With DFT (r2SCAN), we obtain for Bi₃InIr₄O₁₄ (R3̄m) a calculated bandgap energy of 0.00 eV.